formula	symmetry	system	method	remark	electron effective mass [electron masses]
LiS	P6₃/mmc	+4.5% biaxial strain in the (0001) plane	vdW-DF3-opt1	-	0.64
AlNaTe₂	I-42d	-	optPBE-vdW	-	0.21
NbAg₃SeTe₃	R3m	-	DFT (PBEsol)	-	1.02
TiHfSr₂O₆	I4/m	-	r2SCAN meta-GGA	doubtful	0.80